First-principles data

[PBEsol] ZnCu₂O₄ (R3m, #160), neutral vacancy on the oxygen sublattice (VO) (site 1 of 4), 28-atom supercell, referenced to the pure elements: E_form = 0.5 eV
[optB86b-vdW] CuCo₄Ta (F4̄3m, #216), neutral copper antisite on the cobalt site (CuCo), 24-atom supercell, referenced to the pure elements (remark: doubtful: it includes the strain energy of another functional's geometry): E_form = 0.3 eV
[r²SCAN+D3(BJ)] AlRuBa₂O₆ (R3̄m, #166), neutral ruthenium antisite on the aluminum site (RuAl) (site 1 of 2), 40-atom supercell, referenced to the pure elements (remark: not the ground state; doubtful: it includes the strain energy of another functional's geometry): E_form = 5.1 eV
[r²SCAN+rVV10] ZrPbK₂Te₄ (P2/m, #10), neutral lead antisite on the tellurium site (PbTe) (next to 3 K, 1 Pb and 2 Zr), 32-atom supercell, referenced to the pure elements: E_form = 2.9 eV
[r²SCAN+rVV10] TiNa₂GeO₅ (P4/nmm, #129), neutral vacancy on the germanium sublattice (VGe), 36-atom supercell, referenced to the pure elements: E_form = 11.7 eV
[vdW-DF2] Te3As4 (C2/m), neutral As vacancy (site 3 of 4), 42-atom cell, As-rich (remark: doubtful: it includes the strain energy of another functional's geometry): E_form = 0.8 eV
[HSE06] Ni₄PdTi (F4̄3m, #216), neutral vacancy on the nickel sublattice (VNi), 24-atom supercell, referenced to the pure elements (remark: doubtful: it includes the strain energy of another functional's geometry): E_form = -0.7 eV
[SevenNet-0 (machine-learned potential)] TiGeO4 (I41md), neutral Ge vacancy, 48-atom cell, from the pure elements: E_form = 9.5 eV